amorphous HfO2 film on a monolayer of WS2, S atom (bonded to 3 W at 2.36 to 2.37 Å; 3.2 Å from the defect's centre; 1.4 Å into the monolayer WS2 from the other interface) at an S vacancy (charge 0; 1.5 Å into the monolayer WS2 from the interface) in a stack
functional: HSE06 ΔSCF on HSE06+D3(BJ) geometries
remark: atoms' shifts narrowly missed their lab check; one small model of the interface
S 2p CLS referenced to the mean line inside the monolayer WS2 without the defect: -0.18 eV

2H-MoS2 [#194], F_S-Ti_Mo, 2H polytype, at the measured lattice, charge -1, atom: S with 1 Ti at 2.39 Å and 2 Mo at 2.41 to 2.42 Å, 2.4 Å from the defect
functional: PBEsol ΔSCF on r2SCAN geometries
remark: such values missed their lab check, which had only other elements
S 2p core-electron binding energy shift (ΔCEBE) relative to the pristine lattice: -0.88 eV

4H-SiC [#186], N_C-S_C, 4H polytype, charge +1, on the C site with 4 Si at 1.88 to 1.90 Å and the C site with 4 Si at 1.89 Å, atom: S with 4 Si at 2.16 to 2.48 Å, part of the defect
functional: PBEsol ΔSCF on r2SCAN geometries
remark: such values missed their lab check, which had only other elements
S 2p BE shift referenced to the sulfur-on-carbon defect with charge +2: -0.95 eV

β-Ga2O3 [C2/m], Be on Ga's site next to S on O's site, charge +1, on the Ga site with 4 O at 1.84 to 1.87 Å and the O site with 3 Ga at 1.84 to 1.94 Å, atom: S with 1 O at 1.71 Å, 1 Be at 2.14 Å and 2 Ga at 2.34 to 2.61 Å, part of the defect
functional: PBEsol ΔSCF on r2SCAN geometries
remark: such values missed their lab check, which had only other elements
S 2p BE shift referenced to the sulfur-on-oxygen defect with charge 0: 2.04 eV

2H-WS2, Mo_W-H_i, 2H polytype, at the measured lattice, charge +1, atom: S with 2 W at 2.39 to 2.40 Å and 1 Mo at 2.40 Å, 2.4 Å from the defect
functional: HSE06 ΔSCF on r2SCAN geometries
remark: such values missed their lab check, which had only other elements
S 2p core-electron binding energy shift (ΔCEBE) relative to the pristine lattice: 0.46 eV

CuAu-type InGaAs2, S_As-V_As, In and Ga in alternate (001) planes (the real alloy is mostly random), charge 0, atom: S with 2 Ga at 2.41 to 2.42 Å and 1 In at 2.58 Å, part of the defect
functional: HSE06 ΔSCF on r2SCAN geometries
remark: such values missed their lab check, which had only other elements; one k-point can split like atoms by about 0.3 eV
S 2p BE shift referenced to the sulfur-on-arsenic defect with charge +1: -0.67 eV

wurtzite AlN [P63mc], C on N's site next to S on N's site, charge 0, atom: S with 4 Al at 2.20 to 2.23 Å, part of the defect
functional: PBEsol ΔSCF on r2SCAN geometries
remark: such values missed their lab check, which had only other elements
S 2p BE shift referenced to the sulfur-on-nitrogen defect with charge +1: -0.60 eV

monoclinic HfO2 [P21/c], Mg on Hf's site next to S on O's site, charge -2, on the O site with 3 Hf at 2.04 to 2.14 Å, atom: S with 1 Mg at 2.32 Å, 4 Hf at 2.39 to 3.12 Å and 6 O at 2.74 to 2.94 Å, part of the defect
functional: r2SCAN ΔSCF
remark: such values missed their lab check, which had only other elements
S 2p BE shift referenced to the sulfur-on-oxygen defect with charge 0: -0.78 eV
initial-state contribution to the S 2p core-level shift relative to substitutional S on the O site in charge state 0: -0.80 eV
final-state component of the S 2p CLS (vs. S_O with q = 0): 0.02 eV